Calculated properties

compound, symmetry, theory, cohesive energy by diffusion Monte Carlo [eV per atom]
bridgmanite (MgSiO3), Pnma, diffusion Monte Carlo on cohesion (with LDA's fixed nodes), 5.84